{"formula": "tetragonal GeSb", "sg": "P4/mmm, no. 123", "xc": "PW91", "remark": "doubtful: it includes the strain energy of another functional's geometry", "energy relative to the rocksalt structure [meV/atom]": 77.08}